Calculated properties

DFT-r2SCAN gives a stack of monoclinic HfO2(010) between W(110) electrodes with 5.6 more O per nm² (remark: one small model of the interface) a number of Bader electrons gained by the electrode per interface area of -7.27 per nm². DFT-HSE06 gives a stack of monoclinic ZrO2(010) between TiN(001) electrodes (remark: one small model of the interface) a number of Bader electrons gained by the electrode per interface area of -0.94 per nm². DFT-r2SCAN predicts that a TiN(001)/a-HfO2/TiN(001) sandwich structure with 5.2 additional oxygen atoms per square nanometre (remark: one small model of the interface) has a number of Bader electrons gained by the electrode per interface area of -5.31 per nm². DFT-HSE06 predicts that an amorphous HfO2 layer between Pt(111) electrodes (remark: one small model of the interface; run without spin) has a number of Bader electrons gained by the electrode per interface area of 0.76 per nm². DFT-r2SCAN gives a TiN(001)/a-Al2O3/TiN(001) sandwich structure with 5.2 additional oxygen atoms per square nanometre (remark: one small model of the interface) a number of Bader electrons gained by the electrode per interface area of -5.11 per nm². DFT-HSE06 gives an amorphous Al2O3 layer between W(110) electrodes (remark: one small model of the interface) a number of Bader electrons gained by the electrode per interface area of -1.23 per nm². LAK gives a TaN(001)/a-SiO2/TaN(001) sandwich structure with 4.0 additional oxygen atoms per square nanometre (remark: one small model of the interface) a number of Bader electrons gained by the electrode per interface area of -5.05 per nm². DFT-r2SCAN gives a metal–insulator–metal stack of a-SiO2 between W(110) electrodes, with 1.8 more O atoms per nm² (remark: one small model of the interface) a number of Bader electrons gained by the electrode per interface area of -5.03 per nm².